First-principles data

the magnesium zinc oxide MgZnO2 in P4/mmm, No. 123 was studied in HSEsol (remark: doubtful: it includes the strain energy of another functional's geometry), where its ΔE_mix vs. Fm-3m MgO and Fm-3m ZnO equals -5.428 meV/atom.
the magnesium zinc oxide MgZn3O4 in Pm-3m, No. 221 was studied in hybrid DFT (HSE06) (remark: doubtful: it includes the strain energy of another functional's geometry), where its ΔE_mix vs. Fm-3m MgO and Fm-3m ZnO equals -2.676 meV/atom.